Calculated properties

With r²SCAN, we obtain for a (110) film of Ir5CoAl4 (about 8 Å thick, with Ni for the outermost Co) a work function of 5.05 eV.

With SOGGA, we obtain for the (10-10) surface of Pd<sub>2</sub>NiTe<sub>6</sub> [P-31m, #162] (11.9 Å thick layer) a work function of 4.61 eV.

With r²SCAN, we obtain for the (001) surface of Fe3Co2Ni7 [C2] (18.1 Å film) a work function of 5.07 eV.

With DFT-LDA, we obtain for the (010) surface of MoAs<sub>2</sub> (molybdenum diarsenide) [C2/m, #12] (8.2 Å thick layer) a work function of 4.72 eV.